Computed values

## tetragonal LaCo₂B₂ (space group I4/mmm), +3% [001] uniaxial strain, lateral dimensions fixed
LAK results
electronic density of states near the Fermi level (within about 0.2 eV): 0.431 states/eV per atom

## famatinite Cu₃SbS₄, uniaxial strain ε = +1% along [001]
r²SCAN results
electronic density of states near the Fermi level (within about 0.2 eV): 0.142 states/eV per atom
E_strain: 0.282 meV atom⁻¹
uniaxial stress σ (positive in tension): 0.513 GPa